Q: What does ωB97M-V//ωB97X-D3(BJ) give for gaseous TiF(NMe2) (name: (dimethylamido)fluorotitanium)?
A: The Ti 4s share of the extra electron's orbital in the relaxed anion is 61 %, the Ti 3d share of the extra electron's orbital in the relaxed anion is 25 %, the share of the extra electron's orbital in the relaxed anion that lies outside the free atoms' occupied shells is 12 % and the root-mean-square radius of the extra electron's orbital in the relaxed anion is 2.5 Å.

Task: estimate the ωB97X-D3(BJ) result for gaseous Si2H3 (name: disilenyl radical).
Answer: zero-point energy 0.604 eV, lowest harmonic wavenumber 166 cm-1 and highest harmonic wavenumber 2244 cm-1

Task: estimate the rev-vdW-DF2 result for As substituting for one Si atom at a depth of 1.6 Å in Ni/Si-terminated NiSi(010) (lattice parameters b < a < c) (remark: metastable, as a structure with a displaced host atom lies lower).
Answer: height of As above the clean surface's top atoms -1.57 Å, displacement of As from the lattice site 0.07 Å, distance from As to the nearest Ni 2.29 Å, distance from As to the nearest Si 2.70 Å, Bader charge of As -0.03 e and largest displacement of a host atom 0.11 Å

Task: estimate the r2SCAN on HSE06 geometries result for an oxygen vacancy defect (v_O) in m-HfO₂ (charge +1, spin 1/2, on the O site with 3 Hf at a mean 2.08 Å, about C1 symmetry, nucleus: Hf with 6 O at 2.03 to 2.17 Å, 4.1 Å from the atom with the most spin).
Answer: net spin on the atom (in its Voronoi cell) 0.183 electrons